Calculated properties

Calculations on Bi2Ge2Se5 (P-3m1, trigonal) with r2SCAN+rVV10 yield a volume of 25.9 Å³/atom. With r2SCAN+rVV10, we obtain for ordered ZnTe0.5Se0.5 (R3m, rhombohedral) (300 K) a frequency below which heat is carried (50%) of 41 cm-1 and a frequency below which heat is carried (90%) of 80 cm-1. With DFT (r2SCAN), we obtain for rutile iridium dioxide (300 K) a frequency below which heat is carried (50%) of 131 cm-1 and a frequency below which heat is carried (90%) of 236 cm-1. Calculations on O6RuTe2 (P21/c, monoclinic) with DFT (r2SCAN) (remark: without LO-TO splitting) yield a highest zone-center phonon frequency of 744 cm-1. With HSE06 + SOC, we obtain for conduction electrons in Mg4N12P6S (I-43m, cubic) a highest power factor over relaxation time (with a coefficient of at least 100 microvolt per K, 900 K) of 13 ×10¹⁰ W/(m K² s). With DFT (r2SCAN), we obtain for IrMgO6Sm2 (P21/c, monoclinic) a rms displacement at 298 K (Ir, a) of 0.052 Å, a rms displacement at 298 K (Ir, b) of 0.050 Å, a rms displacement at 298 K (Ir, c) of 0.051 Å, a rms displacement at 298 K (O, a) of 0.078 Å, a rms displacement at 298 K (O, b) of 0.076 Å and a rms displacement at 298 K (O, c) of 0.078 Å. With r2SCAN+U, we obtain for MgMnGa2O6 (R3) (at 600 K) a cubic forces at classical thermal displacements percent of harmonic of 19, a four phonon percent of heat carrying phonons scattering of 8 and a tunnelling percent of conductivity of 11. Calculations on CrF4In (C2/c, monoclinic) (300 K) with r2SCAN+U yield a frequency below which heat is carried (50%) of 245 cm-1 and a frequency below which heat is carried (90%) of 410 cm-1. Calculations on conduction electrons in CuLaS2 (P21/c, monoclinic) with r2SCAN + SOC yield a Seebeck coefficient at 600 K (doping 1e+18 per cm³) of -593 μV/K, a Seebeck coefficient at 600 K (doping 1e+19 per cm³) of -398 μV/K, a Seebeck coefficient at 600 K (doping 1e+20 per cm³) of -223 μV/K and a Seebeck coefficient at 600 K (doping 1e+21 per cm³) of -104 μV/K. With DFT (r2SCAN), we obtain for Y4Al2O9 (P21/c) a rms displacement at 298 K (Y, a) of 0.066 Å, a rms displacement at 298 K (Y, b) of 0.066 Å, a rms displacement at 298 K (Y, c) of 0.075 Å, a rms displacement at 298 K (Al, a) of 0.065 Å, a rms displacement at 298 K (Al, b) of 0.064 Å and a rms displacement at 298 K (Al, c) of 0.064 Å. Calculations on AgGaSTe (Cc, monoclinic) with r2SCAN and r2SCAN+rVV10 yield an electronic permittivity of 8.08, an ionic permittivity of 2.76, a refractive index of 2.84, a birefringence of 0.086, a reflectance below the gap of 0.230 and an electronic polarisability of 17.0 Å³ per formula unit. Calculations on Ca3O3S4V2 (P63, hexagonal) (600 K) with DFT (r2SCAN) yield a cubic forces at classical thermal displacements percent of harmonic of 25, a four phonon percent of heat carrying phonons scattering of 15 and a tunnelling percent of conductivity of 49. Calculations on Al2InN3 (Cc, monoclinic) with DFT (r2SCAN) yield a rms displacement along one axis at 0 K (In) of 0.033 Å, a rms displacement along one axis at 0 K (Al) of 0.042 Å and a rms displacement along one axis at 0 K (N) of 0.049 Å. With r2SCAN+U, we obtain for SrMnGe2O6 (C2/c) an energy above hull of 0.0 meV/atom and a density of 4.87 g/cm³. With r2SCAN + SOC, we obtain for holes in the valence band of Bi4Hf2Ni4Zr (I-42m, tetragonal) (remark: The undoped crystal's own electrons and holes change the coefficient by 10 μV/K or more up to 10¹⁸ per cm³ at 600 K and up to 10²⁰ at 900 K, and the second set's often at heavier doping and lower temperature too. Those values, of which some even have their sign reversed, hang on the gap, and on giving electrons and holes the same relaxation time. HSE06 gives these bands a gap of 0.63 eV) a highest power factor over relaxation time (300 K) of 14 ×10¹⁰ W/(m K² s), a highest power factor over relaxation time (600 K) of 31 ×10¹⁰ W/(m K² s) and a highest power factor over relaxation time (900 K) of 40 ×10¹⁰ W/(m K² s). Calculations on MoS6W2 (P-6m2, hexagonal) with r2SCAN and r2SCAN+rVV10 yield a highest polar longitudinal frequency of 473 cm-1.